Calculated properties

compound  system  functional  remark  XPS chemical shift of Al 2p3/2 from the substrate component [eV]
clean (110)-oriented RuAl surface  surface Al atom (bonded to 6 Ru and 3 Al, and to O of the adsorbate; level with the adsorbate-free surface's top heavy atom) beside reacted N2O (split into N2 (on Ru) and O (on Al and Ru)), at a coverage of 1.00/nm²  PBEsol ΔSCF on r2SCAN+rVV10 geometries  its lab check passed, but had no case like this; other products may be lower  0.44